{"compound": "wurtzite AlN", "system": "complex of a Ti dopant on an Al site and a Si dopant on an Al site, charge -1, spin 3/2, about C1 symmetry, nucleus: Al with 4 N at 1.89 to 1.96 Å, 2.87 Å from the atom with the most spin", "method": "hybrid DFT (HSE06)", "remark": "the isotropic part lacks core polarization", "isotropic ²⁷Al HFCC [MHz]": 14.8, "axial part b of the aluminum-27 hyperfine interaction (A∥ = A_iso + 2b) [MHz]": 4.11}
{"compound": "α-Al2O3", "space_group": "R-3c", "system": "Ni on Al's site, charge -1, spin 1, about C3 symmetry, nucleus: Al with 6 O at 1.81 to 1.99 Å, 3.21 Å from the atom with the most spin, mean of 3 alike", "method": "PBEsol on HSE06 geometries", "remark": "the isotropic part lacks core polarization", "isotropic ²⁷Al HFCC [MHz]": -0.77, "axial part b of the aluminum-27 hyperfine interaction (A∥ = A_iso + 2b) [MHz]": 0.49}